B3LYP predicts that FeSb2S4 (Pnma) (under 9 GPa pressure) (remark: doubtful: the step to a band edge, which was taken from another method's bands, may not hold here) has a calculated band gap of 1.6 eV. PBE+SOC predicts that a nanosheet of ordered W0.5Mo0.5Se2 (-0.5% in-plane biaxial strain) has a calculated band gap of 1.4 eV. DFT (PBE) gives AgInMo2O8 (I-4) (at 20 GPa) a ΔV/V of -14.34 %. MACE-MPA-0 (machine-learned potential) gives rhombohedral BiFeO3 (R3c) (-1.5% biaxial strain in the (0001) plane) a strain energy E_s of 5.477 meV/atom and an avg. in-plane stress (+ = tension) of -4.450 GPa. PBE+U predicts that Mn3CoSrO8 (R-3m) has a unit cell dimension a of 5.886 Å and a length of lattice vector c of 18.12 Å. r²SCAN+D3(BJ)-ATM predicts that SnW3S8 (Imm2) has a DOS near E_F (about ±0.4 eV) of 0.165 states/eV per atom. hybrid DFT (HSE06) gives Sn3MoS8 (R-3m) (remark: doubtful: a missing or small moment may come from starting with too little spin, or none) a calculated band gap of 0.0 eV. DFT (PBEsol) predicts that CoPd2Si6 (Immm) has a ρ of 5.590 g/cc, an average nearest-neighbor distance ⟨d_NN⟩ of 2.343 Å, a unit cell dimension a of 3.889 Å, a b lattice parameter of 5.726 Å, a length of lattice vector c of 11.75 Å and a mean distance between the palladium site and the 8 closest atoms of 2.475 Å. DFT (PBE) predicts that Al4CuAg (P4/mmm) has a lowest zone-center optical phonon frequency (negative if imaginary) of 88.73 cm^-1. optB88-vdW predicts that CuPd2AuSn2 (P-3m1) (remark: doubtful: it includes the strain energy of another functional's geometry) has an E_f of -0.2 eV per atom. GLLB-SC predicts that AlScBi2O6 (P4/mmm) (under 6 GPa pressure) has a calculated minimum direct band gap of 3.110 eV. PET-MAD-S 1.6 (machine-learned potential) gives WN (tungsten mononitride) (P6_3mc) (-3.6% biaxial strain parallel to (0001), zero out-of-plane strain) a lowest zone-center optical phonon frequency (negative if imaginary) of 75.64 cm^-1.